DFT results

An O atom (bonded to 1 In, 1 Ga and 2 Zn; to 2 In and 2 Zn without the defect; 2.39 Å from the defect) at an O vacancy (charge 0; the missing O was bonded to 2 Ga and 1 Zn; nearest metals Zn at 1.5 Å, Ga at 1.5 Å, Ga at 2.6 Å, In at 3.3 Å and In at 3.8 Å) in amorphous InGaZnO4 of low density (5.24 g/cm³) was studied in HSE06 on r2SCAN geometries (remark: such values missed their lab check; a learned potential made the glass; includes a lasting rearrangement of the glass; the sign means little, as η is near 1), where its ¹⁷O QCC (C_Q) equals 2.29 MHz.